DD-PBE0 on HSE06 geometries predicts that a defect pair of Be incorporated on the B sublattice and antisite N on the B sublattice in hexagonal BN (at the measured lattice, charge 0, spin 1/2, about Cs symmetry, nucleus: B with 3 N at 1.43 to 1.48 Å, 2.47 Å from the atom with the most spin) has an a_iso(¹¹B) of -3.05 MHz, a dipolar hyperfine coupling T of ¹¹B (A∥ = a_iso + 2T) of 0.71 MHz, a ¹¹B quadrupolar coupling constant C_Q of 3.46 MHz and a N↑ − N↓ in the atom's Voronoi cell of 0.009 electrons.